Calculated properties

According to ωB97X-D3(BJ), the gas-phase protolysis WOClI3 + HI → WOI4 + HCl has a 298 K reaction entropy at 1 bar of -14.8 J/(mol K) and a ΣZPE(products) − ΣZPE(reactants) of 1.7 kJ mol⁻¹.

According to LAK on r2SCAN geometries, an O atom (bonded to 1 In, 1 Ga and 2 Zn at 1.85 to 2.09 Å) in amorphous indium gallium zinc oxide with an atomic ratio of In:Ga:Zn = 1:1:4 (defect-free, melt-quenched sample 6) (remark: such values missed their lab check; a learned potential made the glass) has a C_Q(¹⁷O) of 2.19 MHz.

According to r²SCAN, F-43m CdTe containing 9.0×10²⁰ cm⁻³ of In_Cd defects (6.25% of Cd sites) (ordered array of charge-neutral dopants, undoped lattice constants from r2SCAN+rVV10) (remark: not checked against measurements) has an average linear lattice expansion if the cell were free to relax of 0.413 %, a linear lattice strain per unit dopant concentration of 4.58 Å^3 and a theoretical ΔE$_{g}$ from dopant-induced strain only of -0.040 eV.

At the LDA level, polar orthorhombic (Pca21) Hf0.25Zr0.75O2 with Ti on 6.25% of the cation sites (stress-free, one quasi-random Zr23Hf7Ti2O64 cell) (remark: not checked against measurements) shows an arithmetic mean of the Voigt and Reuss bulk moduli of 219 GPa and a shear modulus (Voigt–Reuss–Hill average) of 110 GPa.

At the transition-state theory on HSE06-D3(BJ)//r2SCAN+rVV10 level, the reaction O-Cu(dmap)* + H2 → O-CuH* + Hdmap (co-reactant's ligand exchange; following O-H* + Cu(dmap)2 → O-Cu(dmap)* + Hdmap; the grafted Cu is bonded to one O and one OH of the surface; dmap = 1-dimethylamino-2-propoxo) on alpha-cristobalite SiO$_{2}$ (101) surface, single silanol coverage 4.9 /nm² (1.63 nm² slab cell) (remark: r2SCAN+rVV10 missed its lab check on barriers; the products lie above the transition state; the reference surface relaxed to a lower form) shows a log10 of the reaction rate per free site in s⁻¹ from the gas at 1 Torr and 100 °C of -11.0, a log10 of the reaction rate per free site in s⁻¹ from the gas at 1 Torr and 200 °C of -7.8, a log10 of the reaction rate per free site in s⁻¹ from the gas at 1 Torr and 300 °C of -5.7 and a log10 of the reaction rate per free site in s⁻¹ from the gas at 1 Torr and 400 °C of -4.3.

At the r2SCAN-D4//ωB97X-D3(BJ) level, gaseous NbF5(SMe2) (name: (dimethyl sulfide)pentafluoroniobium) (remark: not checked against measurements) shows a vertical ionization potential of 10.10 eV, an adiabatic IE to a weakly bound cationic complex of fragments of 8.92 eV, an EA_vert of 0.61 eV, an EA_ad of 1.22 eV and a negative-ion vertical detachment energy of 1.70 eV.

At the r2SCAN+rVV10 level, the etch step *NH + HI(g) → I (on 1 Al) + *NH-H (HI splitting its H-I bond) on AlN(10-10) with each surface Al terminated by one F and each surface N by one H (periodic slab with a lateral area of 0.93 nm²) shows a N-H distance at the transition state (a bond that the reaction forms) of 1.14 Å and a scissile I–H bond length in the transition structure of 2.05 Å.

According to r2SCAN+rVV10, an N atom (in C6H18HfN3; bonded to 2 C and Hf, and to W of the surface) of the adsorbed product of the step Hf(NMe2)4 → Hf(NMe2)3* + NMe2* on W(110), with half a layer of O in threefold hollows (2×1) (coverage 0.88 per nm²) (remark: the product may have lower forms) has a minimum bond distance r$_{min}$(N–C) of 1.47 Å, a length of the longest nitrogen–carbon bond of 1.48 Å, a nitrogen–hafnium bond length of 2.17 Å, a nitrogen–tungsten bond distance to the surface of 2.41 Å and a vertical distance above the highest heavy atom of the adsorbate-free surface of 1.4 Å.

At the rev-vdW-DF2 level, an ordered monolayer of the silanetriol C8H20O3Si (O-H* + R-Si(OH)3 → O-Si(OH)2R* + H2O, R = octyl) on monoclinic HfO$_{2}$(-111), hydroxylated with 2.3 singly coordinated (terminal) OH and 2.3 bridging OH per nm² (2.29 molecules/nm², 1 per cell) (remark: this kind of calculation missed its lab check; such tilts were far too large; the silanes aren't cross-linked; protons moved, so the layer isn't quite the equation's product; includes a rearrangement of the surface) shows a polar angle of the tail axis measured from the substrate normal of 69 degrees.

According to HSE06-D3(BJ)//r2SCAN+rVV10, the etch step (*Ge)2(*GeF)GeF + H2O(g) → (*Ge)2(*GeF)Ge(OH) + HF(g) (H2O replacing F) on (2×1)-reconstructed Ge(100) surface with each dimer atom capped by a single F (periodic slab with a lateral area of 1.28 nm²) (remark: its k-points omit Γ, so the gap may be too wide) has a lowest unoccupied energy level of the slab relative to vacuum after the reaction step and removal of any gaseous product of -5.48 eV.

According to r2SCAN+rVV10, an As dangling bond (back-bonded to two Ga) near the Al$_{2}$O$_{3}$/As-terminated GaAs(001) interface (0.7 Å into the GaAs from interface 1, the upper As-terminated (001) face of GaAs against Al2O3, total charge 0, reaction: among the atoms of As• + NH3, a step that breaks As-As, Al-N and N-H and forms As-N, As-H and Al-N) (remark: one path at one site in one model; not checked against measurements) has an energy difference between final and initial states, E$_{f}$ − E$_{i}$ of 0.77 eV.

According to ωB97M-V/SMD//B3LYP-D4, the aqueous cleavage of the Si-O bond of Si(CH=CH2)(CH3)2-OSiH3 (a cluster model of a silylated oxide or low-k film) by F⁻ (3 further explicit waters, etchant at 1 mol/L, associative path) (remark: this method missed its lab check) has a gas-phase electronic contribution to ΔG‡ at 25 °C of -31.2 kJ mol⁻¹, an implicit solvation contribution to the free energy barrier at 25 °C of 40.2 kJ mol⁻¹, a ΔZPE‡ at 25 °C of 12.6 kJ mol⁻¹, a thermal enthalpy contribution to the Gibbs free energy of activation at 25 °C of -3.6 kJ mol⁻¹ and an entropy term (-TΔS) of the free energy barrier at 25 °C of 64.9 kJ mol⁻¹.

According to CCSD(T)//ωB97X-D3(BJ), the gas-phase dissociative electron attachment e⁻ + NbCl4(NHMe) → NbCl3(NHMe)⁻ + Cl (remark: not checked against measurements; some of this molecule's thresholds have a large triples correction) has an E$_{th}$ (thermochemical, 0 K) of 1.41 eV.

At the ωB97X-D3(BJ) level, the gas-phase abstraction WH2Cp2 + Br → WHCp2 + HBr shows a 298 K reaction entropy at 1 bar of 33.9 J/(mol K) and a ΣZPE(products) − ΣZPE(reactants) of -9.9 kJ mol⁻¹.

At the rev-vdW-DF2 level, an adsorbed S atom on the Mo(111) surface (1.9 sulfur atoms per square nanometre, energetically most favourable site) shows a maximum host-atom displacement of 0.13 Å and an E$_{strain}$(host) of 0.14 eV.

At the r²SCAN level, Ti on Hf's site in HfSiO4 (I41/amd) (net spin 1 μB at charge -1 and 2 μB at charge -2) (remark: from an extrapolated curve; such barriers missed their lab check, and real ones can be far lower) shows a ΔE$_{b}$ for electron capture, q = -1 (classical, from potential energy curves along the configuration coordinate) of 0.07 eV and a non-radiative electron-capture barrier by Marcus theory, starting from charge state -1 of 0.08 eV.

At the HISS + transition-state theory with a kT/h prefactor level, a threefold-coordinated C atom (Si_3≡C•) near the interface of SiO$_{2}$ on polar 4H-SiC faces (0.8 Å into the 4H-SiC from interface 2, the C face, (000-1), of 4H-SiC against SiO2, total charge 0, reaction: C-F → bare C + F in a nearby bond) (remark: one path at one site in one model; a lower spin state wasn't relaxed; not checked against measurements) shows a log₁₀ k₊ (k₊ in s⁻¹) at 125 °C of -48.5 and a log₁₀ k₊ (k₊ in s⁻¹) at 400 °C of -23.2.

At the HSE06 on r2SCAN geometries level, an O atom (bonded to 1 In and 3 Zn; 3.17 Å from the defect) at an O vacancy (charge +2; the missing O was bonded to 2 In and 2 Zn; nearest metals In at 2.4 Å, In at 2.5 Å, Zn at 2.5 Å, Zn at 2.9 Å and Zn at 2.9 Å) in amorphous In-Zn mixed oxide with a molar In-to-Zn ratio of 1:3 (remark: such values missed their lab check; a learned potential made the glass) shows a C_Q(¹⁷O) of 2.82 MHz.

According to G0W0@ωB97X-D3(BJ)//ωB97X-D3(BJ), gaseous ReI5 (name: rhenium pentaiodide) (remark: not checked against measurements) has a binding energy of the occupied level numbered 13 from the HOMO, degenerate sets counted once of 13.2 eV, a binding energy of the occupied level numbered 14 from the HOMO, degenerate sets counted once of 20.5 eV, a binding energy of the occupied level numbered 15 from the HOMO, degenerate sets counted once of 20.7 eV, a binding energy of the occupied level numbered 16 from the HOMO, degenerate sets counted once of 21.4 eV and a binding energy of the occupied level numbered 17 from the HOMO, degenerate sets counted once of 22.0 eV.

According to HSE06, Ni on Ti's site in rutile TiO2 (P42/mnm) (charge +1, spin 1/2, about C1 symmetry, nucleus: Ti with 6 O at 1.82 to 2.24 Å, 2.24 Å from the atom with the most spin) (remark: hardly checked against measurements for such a metal; this charge is never the stable one; the ground state is unsure) has a ⁴⁷Ti hyperfine matrix eigenvalue with the smallest absolute value of 1.88 MHz, a principal titanium-47 hyperfine parameter of intermediate magnitude of 2.09 MHz, a principal value of A(⁴⁷Ti) with the largest magnitude of 2.12 MHz and a core-polarization contribution to the ⁴⁷Ti isotropic hyperfine coupling of -0.67 MHz.

According to DD-PBE0 on HSE06 geometries, Ge on Y's site next to Ge on Y's site in cubic Y2O3 (Ia-3) (charge +1, spin 1/2, on the Y site with 6 O at a mean 2.28 Å and the Y site with 6 O at a mean 2.28 Å, about C1 symmetry, nucleus: O with 1 Ge at 1.85 Å and 3 Y at 2.36 to 2.47 Å, 1.85 Å from the atom with the most spin) (remark: this charge is never the stable one) has an isotropic ¹⁷O hyperfine constant A$_{iso}$ of -32.6 MHz, an anisotropic part b of the ¹⁷O hyperfine interaction (A∥ = a$_{iso}$ + 2b) of -10.0 MHz, a nuclear quadrupole coupling constant of ¹⁷O of -4.98 MHz and a local spin population from Voronoi analysis of 0.060 electrons.

According to harmonic transition-state theory on rev-vdW-DF2, the loss of one H atom from adsorbed SiH$_{2}$I$_{2}$ to the Si/Ti-terminated Ti$_{5}$Si$_{3}$(0001) surface, leaving SiHI$_{2}$* and H* (remark: this method missed its lab check on barriers; the program warned about an electronic state; an adsorbate has partly split; the barrier may be too low, as DFT didn't follow the whole path; it probably has a faster way to split) has a log₁₀ of the forward rate constant k$_{f}$ (s⁻¹) at 200 °C of 8.8, a log₁₀ of the forward rate constant k$_{f}$ (s⁻¹) at 300 °C of 9.6 and a log₁₀ of the forward rate constant k$_{f}$ (s⁻¹) at 400 °C of 10.1.

At the DD-r2SCAN level, a vacancy of O next to a vacancy of O in HfZrO4 (Pc) (on the O site with 2 Hf + 1 Zr neighbours at a mean 2.11 Å and the O site with 2 Hf + 2 Zr neighbours at a mean 2.19 Å, net spin 0 μB at charge +2 and 1 μB at charge +1) (remark: a lower electronic state was found; such barriers missed their lab check, and real ones can be far lower) shows a non-radiative electron-capture barrier by Marcus theory, starting from charge state +2 of 0.17 eV.

According to RPBE//r2SCAN+rVV10, the reaction SiH3Cl(g) → SiH3* + Cl* (dissociative adsorption; SiH3 goes to the Ge atom and Cl to the Sn atom) at the two atoms of one dimer (bare Ge and bare Sn) on otherwise H-covered Ge(001)-2×1 (2.56 nm² cell) (remark: r2SCAN+rVV10 missed its lab check on barriers; a lower path may exist) has an activation barrier from the adsorbed state of 0.50 eV, a transition-state energy relative to the separated reactants of 0.76 eV, an energy barrier of the reverse step of 1.48 eV and an overall barrier height, largest energy difference between any state and a later, higher one of 0.76 eV.